Calculated properties

With PBE, we obtain for La2NbO7Y (Ama2) an average distance between Y and its 4 nearest neighbours of 2.298 angstrom. Calculations on Pb substituting for Al in GaAlB4N6 (Cm) (1 in 6) with HSE06 yield a theoretical maximum bandgap in the neighbourhood of the Fermi energy of 2.201 eV, a theoretical HOMO-LUMO energy gap ΔE_HL of 1.210 eV, a net spin magnetisation per cell of 1 μB and a maximum local spin moment of 0.215 μB.